Simulation summary

* Sc3TiRh2 (P4mm): r2SCAN+SOC density of states within about 0.2 eV of the Fermi level 1.196 states/eV per atom
* Zr2RuHg (P4/mmm): DFT (LDA) density of states within about 0.2 eV of the Fermi level 0.733 states/eV per atom, mean Fermi velocity 3.388 10⁵ m/s
* HfTaIn4 (P4/mmm), +2% biaxial strain in the (001) plane, other dimensions held: DFT (r2SCAN) density of states within about 0.2 eV of the Fermi level 0.493 states/eV per atom, energy relative to the unstrained cell 10.81 meV/atom, mean in-plane stress, positive in tension 3.696 GPa
* TiZrCGe (P-6m2): rev-vdW-DF2 density of states within about 0.2 eV of the Fermi level 0.390 states/eV per atom
* Mg2CdN2 (I4/mmm), cell parameters taken from Mg2ZnN2: revTPSS density of states within about 0.2 eV of the Fermi level 0.167 states/eV per atom
* WNb6Pd (I4/mmm): DFT (LDA) density of states within about 0.2 eV of the Fermi level 0.761 states/eV per atom
* ScFe4Au (F-43m): DFT (r2SCAN) density of states within about 0.2 eV of the Fermi level 0.677 states/eV per atom, spin polarisation near the Fermi level -68.19 %, largest spin moment on one atom 2.686 μB
* LaAg2Al2 (I4/mmm), uniaxially strained by +1% along [110]: DFT (LDA) density of states within about 0.2 eV of the Fermi level 0.618 states/eV per atom, energy relative to the unstrained cell 0.400 meV/atom, uniaxial stress, positive in tension 0.668 GPa
* NbBSe (R-3m), uniaxially strained by -0.75% along [1-100]: r2SCAN+D3(BJ) density of states within about 0.2 eV of the Fermi level 0.211 states/eV per atom, energy relative to the unstrained cell 0.717 meV/atom, uniaxial stress, positive in tension -2.095 GPa
* Ti3Si (Pmmn): r2SCAN+D3(BJ)+SOC density of states within about 0.2 eV of the Fermi level 0.662 states/eV per atom
* hexagonal WN (P-6m2), sheared by +0.75% between the [0001] and [1-100] axes: DFT (r2SCAN) density of states within about 0.2 eV of the Fermi level 0.492 states/eV per atom, mean Fermi velocity 7.374 10⁵ m/s, energy relative to the unstrained cell 0.213 meV/atom, shear stress 0.910 GPa
* Zr2CoIr3In2 (C222): HSEsol density of states within about 0.2 eV of the Fermi level 0.199 states/eV per atom
* VNiAs (P-62m): MS2 (remark: doubtful: the average over energy may be far from the value at the Fermi level itself, and can even change the other way) density of states within about 0.2 eV of the Fermi level 0.808 states/eV per atom
* SrLaIr (P3m1): DFT (LDA) density of states within about 0.2 eV of the Fermi level 0.511 states/eV per atom
* SnCdSeTe (Pm), cell parameters taken from SnGeSeTe: hybrid DFT (HSE06) density of states within about 0.2 eV of the Fermi level 0.102 states/eV per atom
* Sc4Cu3 (R-3m): DFT (PBEsol) density of states within about 0.2 eV of the Fermi level 0.989 states/eV per atom, shear modulus (Hill average) 29.16 GPa, Young's modulus (Hill average) 77.89 GPa, elastic constant C11 118.0 GPa, elastic constant C12 73.84 GPa, elastic constant C13 52.59 GPa
* Ti3NbMoGa3 (P4mm): DFT (r2SCAN) density of states within about 0.2 eV of the Fermi level 0.990 states/eV per atom
* NbCd3 (Pm-3m), cell parameters taken from NbIr3: rVV10 density of states within about 0.2 eV of the Fermi level 0.320 states/eV per atom, mean Fermi velocity 5.747 10⁵ m/s
* Co2Ni3Ag (P4/mmm), +1.5% (001) biaxial strain: DFT (r2SCAN) density of states within about 0.2 eV of the Fermi level 0.827 states/eV per atom, spin polarisation near the Fermi level -67.89 %, largest spin moment on one atom 2.061 μB, energy relative to the unstrained cell 3.434 meV/atom, mean in-plane stress, positive in tension 2.995 GPa
* Pd2Fe7 (P-31m), cell parameters taken from Co2Fe7: DFT (PBEsol) density of states within about 0.2 eV of the Fermi level 1.291 states/eV per atom, spin polarisation near the Fermi level -0.50 %, largest spin moment on one atom 1.516 μB
* V4C2AsSe (P-6m2), cell parameters taken from Ti4C2AsSe: AM05 density of states within about 0.2 eV of the Fermi level 0.838 states/eV per atom
* TiIr2In (P4/mmm), cell parameters taken from ScIr2In: TPSS density of states within about 0.2 eV of the Fermi level 0.717 states/eV per atom, mean Fermi velocity 3.132 10⁵ m/s
* W3Mo5 (P4/mmm): optB88-vdW (remark: doubtful) density of states within about 0.2 eV of the Fermi level 0.520 states/eV per atom
* Mo2NbSb (P42/mmc): hybrid DFT (HSE06) density of states within about 0.2 eV of the Fermi level 0.460 states/eV per atom
* TiNiGa (P-62m): vdW-DF-cx density of states within about 0.2 eV of the Fermi level 0.666 states/eV per atom
* InAl2NAs2 (Cm): hybrid DFT (HSE06) density of states within about 0.2 eV of the Fermi level 0.019 states/eV per atom
* WRuRhPt (Pmmm): HSEsol density of states within about 0.2 eV of the Fermi level 0.555 states/eV per atom, mean Fermi velocity 4.836 10⁵ m/s
* orthorhombic PtSi: DFT (r2SCAN) density of states within about 0.2 eV of the Fermi level 0.227 states/eV per atom
* LaNi2P2 (I4/mmm): optB88-vdW (remark: doubtful: it relaxed to a cell whose proportions differ from the given one's by over 8%) density of states within about 0.2 eV of the Fermi level 0.613 states/eV per atom
* TaV2N3 (P4/mmm): WC density of states within about 0.2 eV of the Fermi level 0.781 states/eV per atom
* HfMo2N (Cmmm), cell parameters taken from HfTi2N: hybrid DFT (HSE06) density of states within about 0.2 eV of the Fermi level 0.625 states/eV per atom, mean Fermi velocity 3.829 10⁵ m/s
* VTaC (R3m): DFT (r2SCAN) density of states within about 0.2 eV of the Fermi level 0.694 states/eV per atom, mean Fermi velocity 2.756 10⁵ m/s, Drude plasma energy (mean over directions) 3.270 eV, Drude plasma energy (in the basal plane) 3.134 eV, Drude plasma energy (along c) 3.528 eV, resistivity times mean free path, ρλ (mean over directions) 13.87 10⁻¹⁶ Ω m²